Q: What does r²SCAN give for a La2 Sb1 Se1(11-20) slab (space group R-3m) (slab thickness = 6.6 Å)?
A: The calculated band gap is 0.0 eV.

Task: estimate the r2SCAN+D3(BJ)-ATM result for a Mg1 Sc1 Y2(110) slab (space group P4mm) (slab thickness = 12.4 Å).
Answer: work function 3.2 eV

Task: estimate the PBEsol result for Ag1 Ba1 Ga3 Hg1 (space group P6₃/mmc).
Answer: density of states within about 0.4 eV of the Fermi level 0.357 states/eV per atom, shear modulus (Hill average) 26.99 GPa, Young's modulus (Hill average) 70.10 GPa, highest zone-centre vibration of the computed cell 195.6 cm⁻¹, Poisson's ratio (Hill average) 0.298 and longitudinal speed of sound in a polycrystal 3.369 km/s

Q: What does r²SCAN give for an Au2 Mn1 Zn1(110) slab (space group Fm-3m) (slab thickness = 8.9 Å)?
A: The work function is 4.6 eV.

Q: What does EV93 give for Be1 In2 N4 Si1 (space group I-42m)?
A: The mean electron effective mass is 0.22 m_e.

Task: estimate the r²SCAN result for Cd4 Pt1 (space group I4/m).
Answer: density of states within about 0.4 eV of the Fermi level 0.250 states/eV per atom

Task: estimate the r²SCAN result for an Al3 Cu1 Ge2 Mg3(10-10) slab (space group P-62m) (slab thickness = 11.6 Å).
Answer: surface energy 0.8 J/m2

Q: What does HSE12 give for a Ga2 Ge1 Mg1 N4(100) slab (space group I-42m) (slab thickness = 9.2 Å)?
A: The calculated smallest direct gap is 1.261 eV.